Computed values

Within r2SCAN molecular dynamics, the recoil ejection of HfS from the surface of monoclinic HfO2 (-111) surface, originally unterminated, in which S replaces O at 5.3 per square nanometre (one trajectory at a recoil energy of 19.02 eV, collective outward-normal kick to HfS including bridging ligands, 3 Hf-O, 2 Hf-S and 1 S-Hf surface bonds, Hf 1.44 Å below the highest atom, 1.31 nm² cell, 0 K, departing species defined as the kicked atoms and any ligands hanging on them, excluding any that split off) (remark: may be off, as the trajectory didn't conserve energy well) is found to have a maximum restoring force on the departing fragment of 5.29 eV/Å and a height of the departing fragment above its starting position at the greatest restoring force of 0.66 angstrom.